polar orthorhombic (Pca21) HfO2 with Sm on 12.5% of the cation sites and compensating vacancies on 3.12% of the O sites, stress-free, one quasi-random Hf28Sm4O62 cell, uniform polarization reversal with oxygen crossing the cation planes, through Pbcm by DFT-LDA (remark: the same calculation in r2SCAN+rVV10 missed its lab check; real films switch at far lower fields) => intrinsic coercive field from the maximum slope of the switching path, forward 21.8 MV/cm, intrinsic coercive field from the maximum slope of the switching path, backward 30.5 MV/cm
N2 + H channel of gas-phase N2H dissociation, parent molecule: diazenyl radical by CCSD(T)//ωB97X-D3(BJ) (remark: not checked against measurements; the neutral has a lower form) => BDE(0 K) -0.40 eV
3-atom Mo cluster on the bare RuAl(110) surface, adsorption only, no surface reaction by r²SCAN+rVV10 (remark: this method missed its lab check; the program warned about an electronic state; the slab's magnetism may be an artefact) => energy of the heaped or upright form less the flat-lying form 2.48 eV
Co at the symmetric Σ9 (221)[1-10] tilt GB in Cu (fcc), boundary loaded with 1.3 solute atoms per nm² by r2SCAN meta-GGA (remark: this method missed its lab check; the solute's site lies off the boundary plane) => strongest-binding-site segregation energy, relative to the most stable site in bulk Cu (negative if bound) 0.00 eV